Simulation summary

[r²SCAN+DMFT at 600 K] Ba₃Nb₁₆O₂₃ (space group Cmmm, #65): DMFT magnetic-ion character of the band-edge states (lesser of the two edge values, 0 if there is no gap or a broad band defines it) = 0.00 %
[r²SCAN+DMFT at 600 K with a fixed double counting] Pr₃Lu₃CrSbTe (space group Pnnm, #58) (remark: 4f levels left out): DMFT magnetic-ion character of the band-edge states (lesser of the two edge values, 0 if there is no gap or a broad band defines it) = 0.00 %
[PBEsol+DMFT at 600 K with a fixed double counting] Cr₃Ru₄Zn (space group Im3̄m, #229), double counting: fixed, bands: pbesol, kelvin: 600: DMFT magnetic-ion character of the band-edge states (lesser of the two edge values, 0 if there is no gap or a broad band defines it) = 0.00 %
[r²SCAN+DMFT at 600 K with a fixed double counting] B20 iron germanide, double counting: fixed, bands: r2scan, kelvin: 600: DMFT magnetic-ion character of the band-edge states (lesser of the two edge values, 0 if there is no gap or a broad band defines it) = 0.00 %